DFT results

crystal  symmetry  system  theory  remark  result
trigonal ZnSiN2  P3m1  Bi incorporated on the Si sublattice, ε_biaxial = +1.2%, strain plane (0001) in the ordered-cell basis, doping level 1/9  DFT-LDA  doubtful: it includes the strain energy of another functional's geometry  substitutional energy 4.15 eV
AgIn  -  (100) film, thickness: approx. 7 Å, indexing: ordered cell  WC  -  density of electronic states g(E) within roughly 0.2 eV on either side of the Fermi level 0.399 states/eV per atom